Calculated properties

formula	case	functional	remark	result
amorphous SiO2 of low density	one Ar atom, at one cell's bottleneck, in a ring of 9 Si and 9 O atoms, centred 2.78 Å from the nearest atom of the undisturbed glass, closest contact Ar to O 2.93 Å, at the transition state	r²SCAN+rVV10	the glass is a bond-switching model	maximum guest harmonic frequency in the frozen-host approximation 140 cm-1; harmonic wavenumber ν̃ of the 2nd highest guest mode in a rigid glass matrix 70 cm-1
amorphous SiO2 with one OH group to six Si (modelled as Si36O75H6)	one Ne atom, at one cell's bottleneck, in a ring of 12 Si and 12 O atoms, centred 2.45 Å from the nearest atom of the undisturbed glass, closest contact Ne to O 2.58 Å, at the transition state	r²SCAN+rVV10	the glass is a bond-switching model	maximum guest harmonic frequency in the frozen-host approximation 210 cm-1; harmonic wavenumber ν̃ of the 2nd highest guest mode in a rigid glass matrix 100 cm-1
organosilicate glass (SiCOH) with two methyl groups to three Si (modelled as Si27C18O45H54)	one H2 molecule, at one cell's bottleneck, centred 2.01 Å from the nearest atom of the undisturbed glass, closest contact H to H 2.38 Å, at the transition state	r²SCAN+rVV10	the glass is a bond-switching model; the top is approximate, as no saddle converged	maximum guest harmonic frequency in the frozen-host approximation 4390 cm-1; harmonic wavenumber ν̃ of the 2nd highest guest mode in a rigid glass matrix 420 cm-1; 3rd highest harmonic frequency of the guest (host atoms fixed) 210 cm-1; 4th highest harmonic eigenfrequency of the guest with the glass immobilised 170 cm-1
hydrogenated a-SiCN containing 39 atom % H (Si36N22C28H54 supercell)	one Ar atom, transition-state geometry, one cell's bottleneck, ring composition 13 Si, 10 C, 3 N, center 1.73 Å from the nearest unperturbed host atom, shortest guest–host distance 2.40 Å (Ar–H)	r²SCAN+rVV10	the glass is a bond-switching model; the top is approximate, as no saddle converged	maximum guest harmonic frequency in the frozen-host approximation 190 cm-1; harmonic wavenumber ν̃ of the 2nd highest guest mode in a rigid glass matrix 130 cm-1
hydrogenated amorphous carbon with 36 atomic percent hydrogen (simulated as C96H54)	one Ar atom, guest stationary in the most stable position of one cell, its centre 2.88 Å from the nearest atom of the empty glass, nearest guest–host pair Ar–H at 2.89 Å	r²SCAN+rVV10	the glass is a bond-switching model	maximum guest harmonic frequency in the frozen-host approximation 60 cm-1; harmonic wavenumber ν̃ of the 2nd highest guest mode in a rigid glass matrix 40 cm-1; 3rd highest harmonic frequency of the guest (host atoms fixed) 30 cm-1
a-Si4O5N2	one HF molecule, transition-state structure in a ring of 8 Si, 3 N and 5 O atoms at the bottleneck of a single cell, with a closest contact of 1.80 Å (H–O), centered 1.91 Å from the nearest atom in the unperturbed amorphous network	r²SCAN+rVV10	a learned potential made the glass; for the intact gas, which may also react with the glass	maximum guest harmonic frequency in the frozen-host approximation 3570 cm-1; harmonic wavenumber ν̃ of the 2nd highest guest mode in a rigid glass matrix 770 cm-1; 3rd highest harmonic frequency of the guest (host atoms fixed) 530 cm-1; 4th highest harmonic eigenfrequency of the guest with the glass immobilised 330 cm-1; 5th highest harmonic eigenfrequency of the guest with the glass immobilised 170 cm-1
SiN:H (amorphous, H content 20 at.%, model Si44N62H26)	one He atom, guest stationary in the most stable position of one cell, its centre 2.25 Å from the nearest atom of the empty glass, nearest guest–host pair He–H at 2.29 Å	r²SCAN+rVV10	the glass is a bond-switching model	maximum guest harmonic frequency in the frozen-host approximation 230 cm-1; harmonic wavenumber ν̃ of the 2nd highest guest mode in a rigid glass matrix 140 cm-1; 3rd highest harmonic frequency of the guest (host atoms fixed) 80 cm-1
phosphosilicate glass with one P to eight Si (modelled as Si32P4O74)	one NH3 molecule, at one cell's bottleneck, in a ring of 11 Si, 1 P and 12 O atoms, centred 1.79 Å from the nearest atom of the undisturbed glass, closest contact N to Si 1.94 Å, at the transition state	r²SCAN+rVV10	the glass is a bond-switching model	7th highest harmonic eigenfrequency of the guest with the glass immobilised 890 cm-1; 8th highest harmonic eigenfrequency of the guest with the glass immobilised 720 cm-1; 9th highest harmonic eigenfrequency of the guest with the glass immobilised 470 cm-1; 10th highest harmonic eigenfrequency of the guest with the glass immobilised 360 cm-1; 11th highest harmonic eigenfrequency of the guest with the glass immobilised 200 cm-1
borophosphosilicate glass (BPSG) with 3 B and 2 P atoms per 14 Si atoms (Si28B6P4O75 cell)	one CO2 molecule, saddle point at one cell's bottleneck, ring of 4 Si + 1 B + 2 P + 7 O, center 1.7 Å from the closest atom of the pristine glass, closest contact d(C–O) = 2.40 Å	r²SCAN+rVV10	the glass is a bond-switching model	7th highest harmonic eigenfrequency of the guest with the glass immobilised 210 cm-1; 8th highest harmonic eigenfrequency of the guest with the glass immobilised 170 cm-1
a-SiC:H with 42 at.% H (modeled as Si40C44H60)	one NH3 molecule, static geometry at the minimum-energy site of one simulation cell, centre 2.8 Å from the closest atom of the guest-free glass, closest contact H···H = 2.36 Å	r²SCAN+rVV10	the glass is a bond-switching model	maximum guest harmonic frequency in the frozen-host approximation 3540 cm-1; harmonic wavenumber ν̃ of the 2nd highest guest mode in a rigid glass matrix 3530 cm-1; 3rd highest harmonic frequency of the guest (host atoms fixed) 3420 cm-1; 4th highest harmonic eigenfrequency of the guest with the glass immobilised 1640 cm-1; 5th highest harmonic eigenfrequency of the guest with the glass immobilised 1630 cm-1; 6th highest harmonic eigenfrequency of the guest with the glass immobilised 1060 cm-1
amorphous SiOCN with 11 at.% H (Si40O40N18C10H14 model)	one H2 molecule, transition structure at the bottleneck site of one cell, centred 1.67 Å from the nearest atom of the original gas-free glass, encircled by 9 Si, 6 N and 3 O ring atoms, nearest contact hydrogen to hydrogen at 1.83 Å	r²SCAN+rVV10	the glass is a bond-switching model	maximum guest harmonic frequency in the frozen-host approximation 4290 cm-1; harmonic wavenumber ν̃ of the 2nd highest guest mode in a rigid glass matrix 660 cm-1; 3rd highest harmonic frequency of the guest (host atoms fixed) 630 cm-1; 4th highest harmonic eigenfrequency of the guest with the glass immobilised 500 cm-1; 5th highest harmonic eigenfrequency of the guest with the glass immobilised 430 cm-1
borosilicate glass (Si30B8O72 model, Si:B = 15:4)	one H2 molecule, guest stationary in the most stable position of one cell, its centre 2.86 Å from the nearest atom of the empty glass, nearest guest–host pair H–O at 2.61 Å	r²SCAN+rVV10	the glass is a bond-switching model	maximum guest harmonic frequency in the frozen-host approximation 4360 cm-1; harmonic wavenumber ν̃ of the 2nd highest guest mode in a rigid glass matrix 360 cm-1; 3rd highest harmonic frequency of the guest (host atoms fixed) 270 cm-1; 4th highest harmonic eigenfrequency of the guest with the glass immobilised 240 cm-1; 5th highest harmonic eigenfrequency of the guest with the glass immobilised 150 cm-1
amorphous AlN	one Kr atom, at one cell's lowest site, centred 2.15 Å from the nearest atom of the undisturbed glass, closest contact Kr to N 2.49 Å, at rest	r²SCAN+rVV10	a learned potential made the glass	maximum guest harmonic frequency in the frozen-host approximation 260 cm-1; harmonic wavenumber ν̃ of the 2nd highest guest mode in a rigid glass matrix 150 cm-1; 3rd highest harmonic frequency of the guest (host atoms fixed) 130 cm-1
a-Si:H (10% H, H12Si108 cell)	one NH3 molecule, at the transition state in the bottleneck of one simulation cell, centered 1.01 Å from the nearest atom of the unperturbed glass, shortest contact N···Si 1.89 Å	r²SCAN+rVV10	a learned potential made the glass; bonds of the glass change; for the intact gas, which may also react with the glass; the gas only turns or shifts at the saddle; the barrier is only a lower bound for its path; a lower path may be missing; the top is approximate, as no saddle converged	7th highest harmonic eigenfrequency of the guest with the glass immobilised 790 cm-1; 8th highest harmonic eigenfrequency of the guest with the glass immobilised 740 cm-1; 9th highest harmonic eigenfrequency of the guest with the glass immobilised 490 cm-1; 10th highest harmonic eigenfrequency of the guest with the glass immobilised 220 cm-1; 11th highest harmonic eigenfrequency of the guest with the glass immobilised 170 cm-1
organosilicate glass (SiCOH) with 25% of its bridges as Si-CH2-Si (Si32C16O48H32 model)	one NH3 molecule, static geometry at the minimum-energy site of one simulation cell, centre 2.08 Å from the closest atom of the guest-free glass, closest contact H···H = 2.28 Å	r²SCAN+rVV10	the glass is a bond-switching model	7th highest harmonic eigenfrequency of the guest with the glass immobilised 290 cm-1; 8th highest harmonic eigenfrequency of the guest with the glass immobilised 190 cm-1; 9th highest harmonic eigenfrequency of the guest with the glass immobilised 170 cm-1; 10th highest harmonic eigenfrequency of the guest with the glass immobilised 140 cm-1; 11th highest harmonic eigenfrequency of the guest with the glass immobilised 80 cm-1; 12th highest harmonic eigenfrequency of the guest with the glass immobilised 70 cm-1
organosilica glass (SiCOH) with Si:CH3 = 3:1 (model composition Si30C10O55H30)	one H2O molecule, transition-state structure in the ring of 10 Si and 10 O forming one cell's limiting constriction, whose centre lies 2.58 Å from the nearest atom of the undistorted network, shortest contact 1.86 Å from guest H to host O	r²SCAN+rVV10	the glass is a bond-switching model	7th highest harmonic eigenfrequency of the guest with the glass immobilised 260 cm-1; 8th highest harmonic eigenfrequency of the guest with the glass immobilised 200 cm-1